| Crystal | Space group | System | Theory | Heat of formation [eV/atom] | observed |
|---|---|---|---|---|---|
| strontium peroxide (SrO2) | P3_121 | - | r²SCAN | -2.0 | SrO2 (I4/mmm): formation enthalpy = -153.6 kcal/mol (298 K) |
| Sr2TiGeO6 | Fm-3m | - | r²SCAN | -3.0 | - |
| Ba7Sr6Hg(O2)14 | P-1 | - | r²SCAN | -1.9 | - |
| CdP8N14 | Cmce | - | r2SCAN+rVV10 | -0.5 | - |
| K3IrO5 | P1 | no spin | r²SCAN | -1.3 | - |
| Pt2Zn | Pmma | - | PBEsol | -0.4 | - |
| Sr2Mg3Se5 | C2/m | - | r2SCAN+rVV10 | -1.8 | - |
| BaPd7ClF15 | R3 | - | r²SCAN | -1.7 | - |
| YGe | Cmcm | - | r²SCAN | -0.9 | - |
| La12TiPd12Sn11 | Amm2 | - | r²SCAN | -0.9 | - |
| Zr4SiCN4 | R3m | - | r²SCAN | -1.6 | - |
| caesium lithium tungstate (CsLiWO4) | Cc | - | r²SCAN | -2.4 | - |
| Ni2TlP2 | I4/mmm | - | r²SCAN | -0.3 | - |
| aluminium sulphide (Al2S3) | R3m | - | vdW-DF3-opt2 | -1.2 | Al2S3 (P61): formation enthalpy = -172.9 kcal/mol, or -1.5 eV/atom (298 K, combustion microbomb calorimetry) |
| CuHg2Cd8MoTe8Se4 | Cm | - | r2SCANh | -0.5 | - |
| Na2MoO4 | Fd-3m | - | r2SCAN+U+rVV10 | -2.1 | formation enthalpy = -368 kcal/mol (298 K) |